formula	symmetry	functional	remark	direct-transition absorption onset at α = 1 × 10⁴ cm⁻¹ [eV]	calculated optical absorption onset relative to E_g [eV]	direct-transition absorption onset at α = 10 × 10⁴ cm⁻¹ [eV]	direct absorption coefficient at 589 nm [per μm]	photovoltaic efficiency limit of a 0.5 μm film from direct optical transitions [%]
Ba3CaGe2O6	P-3m1	r2SCAN shifted to the HSE06 gap	-	3.11	0.12	3.34	0.00	3.2
barium titanium oxide (Ba4Ti11O26)	P1	r2SCAN shifted to the HSE06 gap	-	4.54	0.08	4.82	0.00	0.0
strontium orthoplumbate (Sr2PbO4)	Pbam	r2SCAN shifted to the HSE06 gap	-	2.94	0.31	3.50	0.00	4.8
C16H18O8Zn	C2	r2SCAN+rVV10 shifted to the HSE06 gap	-	4.95	0.08	4.97	0.00	0.0
potassium praseodymium actinium selenide (K3Pr2AcSe6)	C2/m	r2SCAN+rVV10 shifted to the HSE06 gap	4f levels left out	3.27	0.42	3.42	0.00	2.1
BaMnSi3O9	P-6c2	r2SCAN+U shifted to the HSE06 gap	-	4.17	0.05	4.49	0.00	0.0
sodium neptunium chloride (Na3NpCl6)	R-3	r2SCAN+rVV10 shifted to the HSE06 gap	-	5.07	1.22	5.13	0.00	0.0
lithium neodymium titanium oxide (LiNdTiO4)	P4/nmm	r2SCAN shifted to the HSE06 gap	4f levels left out	4.38	0.31	5.31	0.00	0.0